Computed values

Ca4Sc7HfZr4AsS23 (P1)
functional: r2SCAN+rVV10
G: 34 GPa
Young's modulus: 83 GPa

Zr₂O (P3̄m1, no. 164)
functional: r²SCAN
G: 96 GPa
Young's modulus: 242 GPa

VO₂ (P6₃/mmc, no. 194)
functional: r2SCAN+rVV10
G: 53 GPa
Young's modulus: 135 GPa

Zr3Bi2N2 (R-3m)
functional: r²SCAN
G: 23 GPa
Young's modulus: 60 GPa

HfTiNbC₃ (Imm2, no. 44)
functional: PBEsol
G: 203 GPa
Young's modulus: 489 GPa

Y₄RhPd₁₅ (P4/mmm, no. 123)
functional: r²SCAN
G: 55 GPa
Young's modulus: 146 GPa

BaSnS₂ (P2₁/c, no. 14)
functional: r²SCAN
G: 15 GPa
Young's modulus: 39 GPa

Cs₃B₃Te₂Se₄ (C2/c, no. 15)
functional: r2SCAN+rVV10
G: 10 GPa
Young's modulus: 25 GPa

Ni10O9 (R-3m)
functional: r²SCAN
G: 97 GPa
Young's modulus: 250 GPa

WCo₅ (P6₃/mmc, no. 194)
functional: r²SCAN
G: 110 GPa
Young's modulus: 289 GPa

A-site-ordered perovskite LaCu₃Fe₄O₁₂
functional: r2SCAN+U
G: 103 GPa
Young's modulus: 264 GPa

Hf₂SbSe₆ (P3̄1m, no. 162)
functional: r2SCAN+rVV10
G: 20 GPa
Young's modulus: 50 GPa

FeOF (P2/m)
functional: r2SCAN+U
G: 68 GPa
Young's modulus: 177 GPa

FeNi3 (Cmmm)
functional: r²SCAN
G: 96 GPa
Young's modulus: 250 GPa

KBa₇Bi₂SbTe₃ (P1, no. 1)
functional: r2SCAN+rVV10
G: 17 GPa
Young's modulus: 43 GPa

Ta10C9 (R-3m)
functional: r²SCAN
G: 212 GPa
Young's modulus: 523 GPa
expt.: TaC0.90 (alloy, B1, Fm-3m): Young's modulus = 477 GPa (polycrystal, 298 K, acoustic measurements)